Calculated properties

When the gas-phase dissociative electron attachment e⁻ + AlF3(SMe2) → AlF2(SMe2)⁻ (as loosely held pieces) + F is calculated with ωB97M-V//ωB97X-D3(BJ) (remark: not checked against measurements), the thermochemical threshold energy at 0 K is 5.51 eV.

When wurtzite Ga0.75Sc0.25N with Al on 33.3% of the cation sites (stress-free, one quasi-random Ga20Al16Sc12N48 cell) is calculated with DFT (r2SCAN), the lattice constant a is 3.251 Å and the lattice constant c is 5.122 Å.

When substitutional Pd (Rh site) at the 1/2⟨110⟩ dislocation of 60° character in metallic rhodium in Fm-3m (slip vector 1/2⟨110⟩ on (111), line sense along ⟨110⟩, one defect per 8.0 Å of dislocation length) is calculated with DFT (PBEsol), the distance from Pd to its nearest atom (in the bulk) is 2.69 Å and the Löwdin charge of Pd (in the bulk) is 0.25 e.

We ran r²SCAN+rVV10 on Al0.67Sc0.33N (wurtzite), Ga content 8.33% of cation sites ((0001) film, equibiaxial strain -2%, one SQS realization, cell contents Al28Sc16Ga4N48) (remark: not checked against measurements) and found that its static permittivity perpendicular to c (at fixed strain) is 9.39 and its static permittivity along c (at fixed strain) is 11.72.

We ran rev-vdW-DF2 on decomposition of surface-bound CCHCHC to CHCHC* and a carbon adatom on Si-terminated C54 TiSi2 (111) (remark: this method missed its lab check; the surface itself rearranges; a much lower path may exist) and found that its activation barrier from the adsorbed reactant is 1.17 eV.

When AlH2Cl on Mo(110) is calculated with rev-vdW-DF2 (remark: some starts fell apart, so it may be short-lived), the shortest bond from adsorbate Al to surface Mo is 2.64 Å, the shortest bond from adsorbate H to surface Mo is 1.83 Å, the Al-Cl bond length within the adsorbate is 2.11 Å and the longest Al-H bond length within the adsorbate is 1.84 Å.

We ran DFT (r2SCAN) on Al_Sc at the Σ5 (310)[001] STGB in L1₂ Al3Sc (Sc-site substitution 0.4 Å off the boundary plane, one antisite per 1.06 nm² of boundary) (remark: not checked against measurements) and found that its segregation energy from a substitutional site in bulk Al3Sc (negative if bound) is -0.94 eV.

We ran RPBE//r²SCAN+rVV10 on the reaction Mg(OCH3)2* → Mg vacancy + Mg(OCH3)2(g) at a top Mg atom (originally bonded to 5 Cl) on (10-14)-oriented MgCl2 surface (1.56 nm^2 surface supercell) (remark: not checked against measurements) and found that its desorption energy of the etch product is 2.86 eV.